{"formula": "CsZnInP2", "sg": "C2/m", "case": "(010) surface, 4.2 Å film", "xc": "hybrid DFT (HSE06)", "ionization energy [eV]": 4.28}
{"formula": "BaSe₂Zn(101)", "sg": "P4₂/m, No. 84", "case": "4.3-Å-thick slab", "xc": "EV93", "ionization energy [eV]": 4.77}
{"formula": "AlInO₃", "case": "(100) slab, ca. 10 Å thick, in the ordered crystal's own setting, outermost O sites occupied by S", "xc": "DFT (PBEsol)", "ionization energy [eV]": 6.62}
{"formula": "O₄PtSn", "case": "Ge dopant on a Sn site (GeSn) in a sheet, with 16.7% germanium", "xc": "HSEsol", "ionization energy [eV]": 8.66}
{"formula": "LuPo₂Tl(11-20)", "sg": "R-3m, No. 166", "case": "13.2-Å-thick slab", "xc": "hybrid DFT (HSE06)", "ionization energy [eV]": 4.50}
{"formula": "ScSe₂", "case": "nanosheet", "xc": "DFT (LDA)", "ionization energy [eV]": 6.22}
{"formula": "Ca2GaGeAs", "sg": "P21/m", "case": "(010) surface, 8.3 Å film", "xc": "HSE12", "ionization energy [eV]": 3.97}
{"formula": "Bi2O2S", "sg": "Pnnm", "case": "(001) surface, 9.5 Å film", "xc": "hybrid DFT (HSE06)", "ionization energy [eV]": 5.14}
{"formula": "PS₄Sc", "case": "Ti dopant on a Sc site (TiSc) in a sheet, 1/6 substitution", "xc": "r2SCAN+rVV10", "ionization energy [eV]": 5.55}
{"formula": "TiSn2S6", "case": "sheet", "xc": "hybrid DFT (HSE06)", "ionization energy [eV]": 7.43}
{"formula": "AlCa₄Sn₃(101)", "sg": "I4/mcm, No. 140", "case": "10.6-Å-thick slab", "xc": "DFT (r2SCAN)", "ionization energy [eV]": 3.39}
{"formula": "Cl₆Cs₂MnTl(110)", "sg": "Fm-3m, No. 225", "case": "7.5-Å-thick slab", "xc": "r2SCAN+SOC", "ionization energy [eV]": 6.04}
{"formula": "CaF₆Ti(001)", "sg": "Fm-3m, No. 225", "case": "12.3-Å-thick slab", "xc": "HSE12s", "ionization energy [eV]": 11.45}
{"formula": "GaInPSb(010)", "sg": "Cm, No. 8", "case": "4.2-Å-thick slab", "xc": "PBEsol+D3", "ionization energy [eV]": 5.06}
{"formula": "BLaS₃(100)", "sg": "P2₁/m, No. 11", "case": "10.0-Å-thick slab", "xc": "LAK", "ionization energy [eV]": 6.01}
{"formula": "MgN₂V(11-20)", "sg": "R-3m, No. 166", "case": "4.3-Å-thick slab", "xc": "hybrid DFT (HSE06)", "remark": "doubtful: this k-mesh is coarse for a metal", "ionization energy [eV]": 4.79}